Computed values

formula & space group & theory & density ρ [g cm⁻³] \\
\hline
AgBSe2 & #122 & r2SCAN meta-GGA & 6.01 \\
V8Cr2Mn & #12 & r2SCAN meta-GGA & 6.73 \\
ordered In2.5Ga0.5F4 & #82 & r2SCAN meta-GGA & 4.74 \\
CaPdAuSn2 & P4/nmm & r2SCAN meta-GGA & 8.36 \\
Sr2ZnRuO6 & #14 & r2SCAN meta-GGA & 5.94 \\
W3Te4Se2 & #187 & r²SCAN+rVV10 & 9.12 \\
SrHo2CuO5 & Pnma & r2SCAN meta-GGA & 7.94 \\
Ba4Ru3NbO12 & #166 & r2SCAN meta-GGA & 6.87 \\
Ba3Au4In2Ga2 & #164 & r2SCAN meta-GGA & 8.25 \\
CaCuSn2 & #11 & r2SCAN meta-GGA & 5.92 \\
HfNi2Sn2 & #129 & r2SCAN meta-GGA & 9.84 \\
Ba2Cu3F10 & #12 & r2SCAN meta-GGA & 5.34 \\